bare TiN(100), dicarbonyl(methylcyclopentadienyl)(nitrosyl)molybdenum adsorbed on a full inhibitor layer of butanethiol (bound by BuSH → C4H9S* + ½ H2; 5.6 per nm²), 1.78 nm² cell, gas at 10 Pa | transition-state theory on optB88-vdW//r2SCAN+rVV10 (remark: not checked against measurements; the reference layer relaxed to a lower form; with estimated vibrations) | log10 of the equilibrium fractional coverage by the intact molecule, ignoring reactions (250 °C) -9.1
clean ruthenium (0001) surface, bis(cyclopentadienyl)dimethylhafnium adsorbed on a full inhibitor layer of butanethiol (bound by BuSH → C4H9S* + ½ H2; 5.7 per nm²), less one molecule per cell,, supercell area 1.57 nm², p_gas = 10 Pa | transition-state theory on r2SCAN+rVV10 (remark: not checked against measurements; with estimated vibrations) | log10 of the equilibrium fractional coverage by the intact molecule, ignoring reactions (250 °C) -8.4
methylated amorphous SiO2 with 2.8 Si-CH3/nm² and 1.4 OH/nm² (model of SiOCH), tricarbonyl(trimethylenemethane)ruthenium adsorbed on a full inhibitor layer of 1,3-diisopropylimidazol-2-ylidene (bound by IiPr + H* → C9H17N2*; 0.7 per nm²), supercell area 1.45 nm², p_gas = 10 Pa | transition-state theory on rev-vdW-DF2//r2SCAN+rVV10 (remark: not checked against measurements; one patch of a glass that a learned potential made; the slab may have a lower form; with estimated vibrations) | log10 of the equilibrium fractional coverage by the intact molecule, ignoring reactions (250 °C) -9.5
(110)-oriented W with a (2×1) superstructure of O in threefold hollows (one O per two surface W atoms), MoO2Cl2 adsorbed on a full inhibitor layer of aniline (bound by aniline → C6H6N* + ½ H2; 3.5 per nm²), supercell area 1.70 nm², p_gas = 10 Pa | transition-state theory on optB88-vdW//r2SCAN+rVV10 (remark: not checked against measurements; with estimated vibrations) | log10 of the equilibrium fractional coverage by the intact molecule, ignoring reactions (400 °C) -9.9